Calculated properties

Within HSE12, an antimony dopant on a tellurium site (Sb_Te) (next to 4 Hg) in ordered Cd0.2Hg0.8Te (I-4, tetragonal) (1 in 15) (remark: doubtful) is found to have a net spin magnetisation per cell of 3 μ_B.

Within r2SCAN+D3(BJ), a phosphorus dopant on a sulfur site (P_S) in Rb2AgTaS4 (P-1, triclinic) (1 in 16) is found to have a net spin magnetisation per cell of 1 μ_B and a largest local spin magnetic moment μ_spin of 0.396 μ_B.

Pb substituting for Ga (site 1 of 3) in Ga3Al5P8 (R3m) (1 in 9) was studied in PBEsol (remark: doubtful), where its net spin magnetisation per cell equals 0.249 μ_B and its largest local spin magnetic moment μ_spin equals 0.029 μ_B.

A neutral vacant zinc site (Va_Zn) (site 1 of 2) in MgCdZn6Se8 (P-4m2, tetragonal) (32-atom cell) was studied in r2SCAN (remark: doubtful: the moment doesn't fit the electron count, so bands are partly filled on this k-mesh), where its net spin magnetisation per cell equals 0.890 μ_B and its largest local spin magnetic moment μ_spin equals 0.157 μ_B.